{"formula": "Zr32N43", "sg": "Cm", "xc": "r2SCAN", "crystallographic density Dx [g cm⁻³]": 5.84, "energy relative to the most stable decomposition products [meV/atom]": 36, "energy of cohesion [eV/atom]": 6.94, "N(EF) [per eV per atom]": 0.05}
{"formula": "Pd7IrS8", "sg": "No. 81", "xc": "r2SCAN", "magnetic moment [μ_B/atom]": 0.00}
{"formula": "Sc3GaO6", "sg": "Ia-3", "case": "neutral O vacancy, O-rich", "xc": "r2SCAN", "defect formation energy [eV]": 5.90}
{"formula": "Re3Al2B", "sg": "P4132", "xc": "r2SCAN", "ΔHf [eV/atom]": -0.08}
{"formula": "InHf2GeTe2", "sg": "No. 164", "xc": "r2SCAN+rVV10", "compression modulus [GPa]": 58}
{"formula": "Hf2Be2PbTe2", "sg": "No. 65", "xc": "r2SCAN+rVV10", "crystallographic density Dx [g cm⁻³]": 9.75, "energy relative to the most stable decomposition products [meV/atom]": 101, "energy of cohesion [eV/atom]": 4.65, "N(EF) [per eV per atom]": 0.45}
{"formula": "Mn4AlN5", "sg": "No. 166", "xc": "r2SCAN", "G-modulus [GPa]": 127, "modulus of elasticity in tension [GPa]": 316}
{"formula": "Sc3Te4", "sg": "No. 65", "xc": "r2SCAN+rVV10", "compression modulus [GPa]": 53}